Task: estimate the a mean-field microkinetic model on optB88-vdW//rev-vdW-DF2 (worse than guessing on published processes) result for thermal ALD of Ir on Ir(211) from Ir(MeCp)(cod), then O3, then H2 (doses: 10 Pa for 2 s then 100 Pa for 10 s then 100 Pa for 10 s, with 5 s purges, cod: 1,5-cyclooctadiene) (remark: this model missed its lab check; every site acts as a step edge in the model; the precursor already loosens a ligand as it lands; the model has no sink for the precursor's carbon, so any that stays limits growth; no sign that the precursor is stable; near this end, the outcome rests on a by-product's vapour pressure, which is very unsure; near this end, etching may be this functional's error).
Answer: ALD process window, max. temperature (50–400 °C scanned) 375 °C

Q: What does a mean-field microkinetic model on rev-vdW-DF2 (worse than guessing on published processes) give for Rh thermal ALD process [RhCl(PF3)2]2/O2/H2 on Rh(111) (doses: 10 Pa for 2 s then 100 Pa for 10 s then 100 Pa for 10 s, with 5 s purges) (remark: this model missed its lab check; the film may be impure; by-products leave only because the model's crowding weakens their binding)?
A: The ALD process window, max. temperature (50–400 °C scanned) is 400 °C.

Task: estimate the a mean-field microkinetic model on optB88-vdW//rev-vdW-DF2 (worse than guessing on published processes) result for thermal ALD of Ru on Ru(0001) from Ru(acac)3, then O2, then H2 (doses: 10 Pa for 2 s then 100 Pa for 10 s then 100 Pa for 10 s, with 5 s purges, acac: acetylacetonate) (remark: this model missed its lab check; the model has no sink for the precursor's carbon, so any that stays limits growth; no sign that the precursor is stable).
Answer: ALD process window, max. temperature (50–400 °C scanned) 400 °C